Calculated properties

Within rev-vdW-DF2, the reaction Ru(tmm)(CO)3* + O* → Ru(tmm)(CO)2* + CO2* on Ru(0001) (tmm: trimethylenemethane) (remark: this method missed its lab check; only an estimate, as no saddle converged) is found to have an Ea relative to separately adsorbed reactants of 1.52 eV.
the reaction MoO2(acac)2* + H* → MoO2(acac)* + Hacac* on Mo(110) precovered with 9.1 H per nm² (1.75 nm² cell, Hacac: acetylacetone (enol), acac: acetylacetonate) was studied in rev-vdW-DF2 (remark: this method missed its lab check on clean surfaces' barriers; the barrier may be too high, as the path starts above the reactants' lowest state; the barrier may be too low, as DFT didn't follow the whole path; a lower path may have been missed; DFT didn't follow the whole path), where its Ea relative to separately adsorbed reactants equals 2.18 eV.
the reaction Rh(C2H4)2(Cp)* + O* → Rh(cyclo[CCHCHCHCH])(C2H4)2* + OH* on Rh(111) precovered with 10.2 O per nm² (lateral cell area: 1.57 nm²) was studied in r²SCAN+rVV10//rev-vdW-DF2 (remark: the same calculation in rev-vdW-DF2 missed its lab check on clean surfaces' barriers; includes a transfer of charge that depends on the cell, and is probably overstated; the slab's lower magnetic state isn't used), where its Ea relative to separately adsorbed reactants equals 1.14 eV.
the reaction Ir(C2H4)2(acac)* + O* → Ir(CH3C(O)CC(CH3)O)(C2H4)2* + OH* on Ir(111) (acac: acetylacetonate) was studied in RPBE//rev-vdW-DF2 (remark: the barrier may be too low, as DFT didn't follow the whole path), where its Ea relative to separately adsorbed reactants equals 1.53 eV.